First-principles data

[vdW-DF3-opt2] AlB3N3P (Amm2): electronic DOS in a window of about ±0.2 eV centered on the Fermi energy = 0.172 states/eV per atom
[PBEsol] Mg2Ge3 (#58): electronic DOS in a window of about ±0.2 eV centered on the Fermi energy = 0.342 states/eV per atom